First-principles data

We ran PET-MAD-S 1.6 (machine-learned potential) on a neutral Ag-on-Al antisite in Ca5Ag2Al (space group Fmmm) (32-atom cell, from the pure elements) and found that its formation energy is 0.1 eV.